Within rSCAN, a freestanding sheet of lead(II) oxide (PbO) is found to have an electron affinity of 1.84 eV.

Within PBEsol+D3, a freestanding sheet of cadmium iodide (CdI$_{2}$) (biaxial strain ε$_{∥}$ = -1.5%) is found to have an electron affinity of 3.53 eV.

A sheet of GeSSe was studied in DFT-r2SCAN (remark: doubtful), where its electron affinity equals 5.56 eV.

Within HSE06@PBE, a freestanding sheet of molybdenum disulfide (MoS$_{2}$) (biaxial strain ε$_{∥}$ = +1.2%) is found to have an electron affinity of 3.93 eV.

Within PBE0@PBE, a freestanding sheet of In$_{4}$Ga$_{2}$Se$_{5}$S (remark: doubtful) is found to have an electron affinity of 3.63 eV.

A freestanding sheet of HfSeTe was studied in MS2 (remark: doubtful), where its electron affinity equals 5.25 eV.

A sheet of SnPt2Se6 (+1% biaxial strain in its plane) was studied in DFT-PBEsol, where its electron affinity equals 4.45 eV.

Within DFT-HSE06, a sheet of Bi3SbSe6 (remark: doubtful) is found to have an electron affinity of 4.81 eV.

Within DFT-HSE06, a freestanding sheet of titanium disulfide (TiS$_{2}$) is found to have an electron affinity of 5.47 eV.

Within LAK, a freestanding sheet of gallium selenide (GaSe) is found to have an electron affinity of 3.70 eV.

A freestanding sheet of arsenic telluride (As$_{2}$Te$_{3}$) was studied in HSE06@PBE, where its electron affinity equals 3.87 eV.

Within LAK, a sheet of HfO2 is found to have an electron affinity of 2.69 eV.

A sheet of MgSnS2 (+1% uniaxial strain along a shortest lattice vector) was studied in DFT (LDA) (remark: doubtful), where its electron affinity equals 4.73 eV.

Within DFT-HSE06, a freestanding sheet of Pb$_{2}$SSe (biaxial strain ε$_{∥}$ = +2%) (remark: doubtful) is found to have an electron affinity of 2.87 eV.

A freestanding sheet of Mo$_{2}$S$_{3}$Se (uniaxial Δa/a$_{0}$ = +1.5%, with a the shortest lattice vector) was studied in DFT-PBE (remark: doubtful), where its electron affinity equals 4.03 eV.

A freestanding sheet of Cd$_{2}$PCl (uniaxial strain of +2.4% in the sheet plane, transverse to the shortest primitive vector) was studied in MS2 (remark: doubtful), where its electron affinity equals 4.40 eV.

A freestanding sheet of WCrO$_{6}$ (in the unit cell of WMoO$_{6}$) was studied in DFT-HSE06 (remark: doubtful), where its electron affinity equals 8.29 eV.

A freestanding sheet of GeSc$_{2}$Te$_{4}$ (uniaxial Δa/a$_{0}$ = +0.8%, with a the shortest lattice vector) was studied in DFT-HSE06, where its electron affinity equals 4.19 eV.

A freestanding sheet of zirconia (ZrO$_{2}$) was studied in DFT (LDA), where its electron affinity equals 3.62 eV.

Within DFT-PBEsol, a freestanding sheet of WSeTe (biaxial strain ε$_{∥}$ = +2.4%) is found to have an electron affinity of 3.79 eV.

Within DFT-PBE, a freestanding sheet of germanium monosulfide (GeS) (biaxial strain ε$_{∥}$ = +1.2%) (remark: doubtful: it relaxed to a cell whose proportions differ from the given one's by over 8%) is found to have an electron affinity of 3.30 eV.

Within DFT-r2SCAN, a freestanding sheet of Sb$_{2}$AsPSe$_{8}$ is found to have an electron affinity of 4.73 eV.

A freestanding sheet of GST124 (GeSb$_{2}$Te$_{4}$) was studied in r2SCAN+rVV10 (remark: doubtful), where its electron affinity equals 4.16 eV.

Within HSE06@PBE, a sheet of Bi3SbTe6 (-2.4% uniaxial strain along a shortest lattice vector) is found to have an electron affinity of 4.16 eV.

A sheet of MnBi2S4 (-1% biaxial strain in its plane) was studied in AM05, where its electron affinity equals 4.51 eV.

A freestanding sheet of gallium(II) sulfide (GaS) (uniaxial strain of +1% in the sheet plane, transverse to the shortest primitive vector) was studied in PBE+D3(BJ), where its electron affinity equals 3.74 eV.

A freestanding sheet of indium monosulfide (InS) (uniaxial Δa/a$_{0}$ = +4.5%, with a the shortest lattice vector) was studied in HSE06@PBE, where its electron affinity equals 4.37 eV.

A freestanding sheet of Bi$_{4}$O$_{3}$Te$_{3}$ was studied in DFT-HSE06, where its electron affinity equals 4.60 eV.

Within PBE0@PBE, a freestanding sheet of BiSbSe$_{3}$ (biaxial strain ε$_{∥}$ = +2.4%) is found to have an electron affinity of 4.84 eV.

A sheet of BiSb3S6 was studied in DFT-HSE06, where its electron affinity equals 4.90 eV.

A sheet of SnCdSe2 was studied in DFT-PBE (remark: doubtful), where its electron affinity equals 3.88 eV.

Within DFT-PBEsol, a freestanding sheet of BiSb$_{3}$Te$_{6}$ is found to have an electron affinity of 4.01 eV.